First-principles data

Q: What does RPBE give for TaAl3 (I4/mmm) (D022 structure, under a constant hydrostatic pressure of 8 GPa, in tension along [001], other stresses relaxed, stress and strain counted from the hydrostatic state)?
A: The true stress at 1% tensile strain is 2.86 GPa, the true stress at 2.5% tensile strain is 7.00 GPa, the true stress at 5% tensile strain is 13.4 GPa, the true stress at 7.5% tensile strain is 19.0 GPa, the true stress at 10% tensile strain is 23.8 GPa and the true stress at 12.5% tensile strain is 27.8 GPa.

Task: estimate the DFT-HSE06 result for a S–Si defect pair (S<sub>N</sub>–Si<sub>B</sub>) in BN (F-43m, cubic) (lowest formation energy configuration for each q) (remark: not checked against measurements).
Answer: defect relaxation volume for q = 0 18.8 Å3, lower bound over defect orientations of the formation energy change per unit tensile biaxial strain in the (001) plane, defect charge 0 -823 meV/%, largest (most positive or least negative) strain derivative of the formation energy among defect orientations, (001) biaxial tension, q = 0 -576 meV/%, strain derivative of the defect formation energy for uniaxial stress along [110] (tensile strain positive), charge state 0, minimum over defect orientations -502 meV/% and dE_f/dε for uniaxial stress ∥ [110] (ε > 0 in tension, q = 0, max. over orientations) -232 meV/%

Task: estimate the r2SCAN on HSE06 geometries result for S on Ge's site next to a vacancy of Ge in diamond-cubic Ge (Fd-3m) (at the measured lattice, charge +1, spin 1/2, about Cs symmetry) (remark: probably depends on the cell's size; sensitive to the k-mesh).
Answer: total spin-up minus spin-down population of the Ge atoms 0.99 electrons and total spin-up minus spin-down population of the S atoms 0.01 electrons

Task: estimate the rev-vdW-DF2 on r2SCAN+rVV10 geometries result for the reaction Sn-O + H2O → Sn-OH + H-O of one molecule with one Sn-O bond in glassy SnO<sub>2</sub> (avg. over 3 typical bond sites) (remark: the same calculation in r2SCAN+rVV10 missed its lab check on reaction energies; a learned potential made the glass; the search is unsure in glasses with a metal; many such bonds gave no path; at some sites the attacked bond doesn't fully break; at some sites it includes a lasting rearrangement of the glass).
Answer: reaction energy ΔE referenced to the isolated molecule and the bare glass, negative if favorable 1.05 eV

Q: What does HISS give for a native N interstitial in wurtzite AlN (spin magnetic moments of 2 and 1 μB in charge states +1 and 0, respectively) (remark: such barriers missed their lab check, and real ones can be far lower)?
A: The classical barrier for hole capture at charge state 0 (configuration-coordinate diagram) is 0.34 eV and the Marcus-theory energy barrier to hole capture, initial charge 0 is 0.31 eV.

Q: What does DFT-r2SCAN give for an O atom (bonded to 2 Ga and 1 Zn; 3.35 Å from the defect) at interstitial H (charge -1; as H on metal; nearest metals Ga at 1.6 Å, Ga at 1.8 Å, Zn at 2.8 Å, Ga at 3.1 Å and In at 3.2 Å) in non-crystalline In–Ga–Zn oxide with [In]:[Ga]:[Zn] = 1:4:1 (remark: not checked against measurements; a learned potential made the glass; usually not the lowest form at this charge; without the cell's charged background, about 0.2 eV higher per unit of positive charge; with the core hole its sign may differ)?
A: The O 1s binding energy shift without final-state effects, relative to the O average in the defect-free film is -0.28 eV and the O 1s binding energy shift in the initial-state approximation, relative to the same atom without the defect is -0.03 eV.

Q: What does PBEsol on r2SCAN+rVV10 geometries give for a wurtzite-type Al<sub>0.67</sub>Sc<sub>0.33</sub>N(0001) capacitor with Ti-terminated TiN(111) electrodes at zero bias (8 cation planes thick, ordered alloy with zigzag chains of the rarer cation, rock-salt TiN strained to fit the film, single domain, with In in place of all the outermost cations at its top interface, at the top electrode) (remark: the same calculation in r2SCAN+rVV10 missed its lab check; the electrode is strained by up to 5.6%; an interface reacted; includes any change in the interface's bonding)?
A: The change in electron Schottky barrier height on polarization reversal (P away from minus toward the electrode) is 0.71 eV.

Task: estimate the r2SCAN + harmonic transition-state theory result for an O vacancy near the interface of GeO2 on Ge(001) (model 2) (1.5 Å into the Ge from interface 1, total charge 0, reaction: Ge-Ge + H2O → Ge-OH + H-Ge) (remark: one path at one site in one model; the products have a lower arrangement; only H's modes are counted; no tunnelling; not checked against measurements).
Answer: KIE (k<sub>H</sub>/k<sub>D</sub>) of the reverse reaction at 125 °C 2.1 and KIE (k<sub>H</sub>/k<sub>D</sub>) of the reverse reaction at 400 °C 1.7

Task: estimate the r2SCAN with half a core hole result for an O atom (neighbours Zn at 1.82 Å (which has 3 O), In at 2.09 Å (5 O), In at 2.10 Å (5 O)) in non-crystalline In–Ga–Zn oxide with [In]:[Ga]:[Zn] = 5:1:6 (defect-free, melt-quenched sample 5, broadened by 1 eV, energy scale aligned to the experimental peak of ZnO) (remark: such values missed their lab check; a learned potential made the glass).
Answer: O K-edge XANES onset energy at σ = 0.25 Mb 531.28 eV, center of gravity of the O K-edge absorption from 528 to 548 eV 538.80 eV, energy position of peak 1 of 3 in the O K-edge X-ray absorption near-edge structure 533.8 eV, O K-edge absorption peak energy (2nd of 3 peaks) 538.6 eV and energy of the 3rd of 3 peaks in the O K-edge XAS spectrum 543.8 eV

Q: What does binary-encounter-Bethe (BEB) theory on Hartree-Fock orbitals with an ωB97M-V threshold give for gaseous SbFBr (name: bromofluoroantimony) (remark: this method missed its lab check)?
A: The peak electron-impact total ionization cross section (TICS) is 8.77 Å².

Q: What does RPA@PBEsol//r2SCAN+rVV10 give for clean monoclinic HfO2(001) substrate after Mo(CO)6 adsorption (molecularly adsorbed at 0.95 per nm²) (remark: not checked against measurements; the surface is metastable, as it has a lower form; a bond of the surface opens)?
A: The energy of adsorption, negative when adsorption is favorable is -2.03 eV.

Task: estimate the LAK with a full core hole on r2SCAN geometries result for an O atom (neighbours Ga at 1.85 Å (which has 4 O), In at 2.22 Å (5 O), In at 2.34 Å (6 O)) in non-crystalline In–Ga–Zn oxide with [In]:[Ga]:[Zn] = 2:1:3 (defect-free, melt-quenched sample 1, broadened by 1 eV, energy scale aligned to the experimental peak of ZnO) (remark: not checked against measurements; a learned potential made the glass).
Answer: O K-edge XAS peak cross-section (1st of 4 peaks) 0.82 Mb, σ<sub>peak</sub> (O K-edge, 2nd of 4 peaks) 0.84 Mb, O K-edge NEXAFS cross section at the 3rd of 4 maxima 0.90 Mb and σ<sub>peak</sub> (O K-edge, peak 4 of 4) 0.32 Mb

Q: What does DFT-HSE06 give for a Sr–Ta defect pair (Sr<sub>Zr</sub>–Ta<sub>Zr</sub>) in monoclinic ZrO<sub>2</sub> (P2<sub>1</sub>/c, monoclinic) (charge 0, spin 1/2, about C1 symmetry, nucleus: Zr with 7 O at 2.04 to 2.31 Å, 3.91 Å from the atom with the most spin) (remark: this charge is never the stable one; the isotropic part is numerically unsure by about 3 MHz; the isotropic part lacks core polarization)?
A: The isotropic hyperfine parameter a for zirconium-91 is -7.25 MHz.

Task: estimate the RPBE//rev-vdW-DF2 result for the decomposition of adsorbed SiFI<sub>2</sub> to adsorbed SiFI and adsorbed I on silicon-terminated HfSi(210) (indexed with b < c < a).
Answer: energy barrier for the surface reaction from the adsorbed initial state 0.08 eV

Task: estimate the HSE06 ΔSCF on r2SCAN+rVV10 geometries result for a C atom (in C2H8NSi; bonded to 3 H and N; one of 2 alike) of reacted SiH3(NMe2) (split into C2H8NSi (on O) and H (on Si)) on dehydrated amorphous SiO<sub>2</sub> surface exposing strained silicon atoms and bearing 1.4 free OH groups per square nanometer (0.69 nm⁻² coverage) (remark: its lab check passed, but had no case like this; one small patch, and a learned potential made the glass; the surface is metastable, as it has a lower form; other products may be lower).
Answer: BE(C 1s) relative to E<sub>vac</sub> of the surface prior to adsorption (single-line experimental calibration) 291.38 eV

Task: estimate the HSE06//r2SCAN+rVV10 result for the removal of one surface atom as SiCl3(g) on initially bare 4H-SiC(11-20), after adsorbing 14.9 HCl per nm² (1.07 nm² cell) (remark: not checked against measurements; a rebuilt layer, which a real surface needn't reach; an upper bound).
Answer: lowest-energy removal cost among the sites examined, any ligands taken off the surface 2.59 eV